DFT results

Task: estimate the rev-vdW-DF2 result for SiCl₄ adsorbed on a PtSi(011) slab (axes b < a < c), Si-terminated and precovered with 17.7 Pt per nm² (1.58 nm² cell).
Answer: shortest bond from adsorbate Cl to surface Pt 2.81 Å and longest Cl-Si bond length within the adsorbate 2.06 Å